DFT results

Co(iPr-dad) adsorbed on Al/Co-terminated CoAl(110), iPr-dad: 1,4-diisopropyl-1,4-diazabutadiene by RPBE//rev-vdW-DF2 (remark: the same calculation in rev-vdW-DF2 missed its lab check) -> formation energy w.r.t. Co(s) + CH₄(g) + NH₃(g) + H₂(g) 9.93 eV
F_O in amorphous In-Ga-Zn-O (In:Ga:Zn = 1:4:1), mean over sites, Fermi level at the conduction band minimum, against ½F2 and ½O2 by HSE06 (relaxed in HSE06) (remark: a learned potential made the glass; not checked against measurements) -> E^f (q = +1) -0.35 eV
adsorbed CH₃NC(CH₂)NCH₃ on Si-terminated CoSi₂(111) carrying 5.4 pre-adsorbed Cl per nm², 1.12 nm² cell by r²SCAN+rVV10//rev-vdW-DF2 (remark: the same calculation in rev-vdW-DF2 missed its lab check on clean surfaces; the surface itself rearranges; the layer has a lower arrangement that the search missed) -> formation energy (gas-phase references: CH₄, NH₃, H₂) 3.06 eV, change in adsorption energy relative to the clean surface (positive = weaker binding) -0.95 eV
N_O in low-density a-InGaZnO₄ (5.53 g/cm³), at an O site originally bonded to Ga at 1.90 Å, In at 2.25 Å, In at 2.25 Å, In at 2.32 Å, Fermi level at the conduction band minimum, against ½N2 and ½O2 by HISS (remark: a learned potential made the glass; not checked against measurements, and a related check on crystals missed; a single hole may be bound too weakly; one site in one model) -> E^f (q = 0) 5.05 eV
SiI2OC(CH3)(CHC(CH3)(O)) adsorbed on Sc/Si-terminated ScSi(010) (axes c < a < b) by rev-vdW-DF2 (remark: this method missed its lab check) -> formation energy w.r.t. CH₄(g), H₂O(g), SiH₄(g), HI(g) and H₂(g) -0.99 eV
N_O in amorphous In-Ga-Zn-O (In:Ga:Zn = 10:1:1), at an O site originally bonded to In at 2.08 Å, Zn at 2.09 Å, In at 2.11 Å, In at 2.52 Å, Fermi level at the conduction band minimum, against ½N2 and ½O2 by HISS (remark: a learned potential made the glass; not checked against measurements, and a related check on crystals missed; one site in one model; may include the glass's own relaxation) -> E^f (q = +1) 5.89 eV, E^f (q = -1) 4.11 eV
CH₃C(CH)(CH₃)NH₂ on the (0001) surface of ruthenium by optB88-vdW//rev-vdW-DF2 (remark: the same calculation in rev-vdW-DF2 missed its lab check) -> formation energy (gas-phase references: CH₄, NH₃, H₂) 1.82 eV
Si adatom on Mo(110) already carrying 7.1 SiCl species/nm², 1.12 nm² cell by r²SCAN+rVV10//rev-vdW-DF2 (remark: the same calculation in rev-vdW-DF2 missed its lab check on clean surfaces) -> E_f (vs. SiH₄(g), H₂(g)) 0.10 eV, change in adsorption energy relative to the clean surface (positive = weaker binding) 1.29 eV
N adatom on Rh(111) already carrying 7.9 NH species/nm², 1.01 nm² cell by rev-vdW-DF2 (remark: this method missed its lab check on clean surfaces) -> E_f (vs. NH₃(g), H₂(g)) 1.54 eV, change in adsorption energy relative to the clean surface (positive = weaker binding) 1.19 eV
CH₃N(CH₃)CHC(CH₃)O adsorbed on Ni-terminated δ-Ni₂Si(100) (axes b < a < c) by RPBE//rev-vdW-DF2 (remark: the same calculation in rev-vdW-DF2 missed its lab check) -> formation energy ΔE_f with respect to gaseous CH₄, H₂O, NH₃ and H₂ 6.21 eV
CH₂NC on Si-terminated RhSi(011) in the MnP structure, indexed with b < a < c by rev-vdW-DF2 (remark: this method missed its lab check) -> formation energy (gas-phase references: CH₄, NH₃, H₂) 3.21 eV
N_O in amorphous In-Zn oxide (In:Zn = 2:1), at an O site originally bonded to In at 2.07 Å, In at 2.15 Å, In at 2.23 Å, In at 2.52 Å, Fermi level at the conduction band minimum, against ½N2 and ½O2 by HSE06 (remark: a learned potential made the glass; not checked against measurements, and a related check on crystals missed; a single hole may be bound too weakly; one site in one model) -> E^f (q = 0) 4.65 eV